{"formula": "Ti3MnB4", "sg": "Pm", "xc": "DFT-r2SCAN", "shear modulus [GPa]": 192, "Young's modulus [GPa]": 432}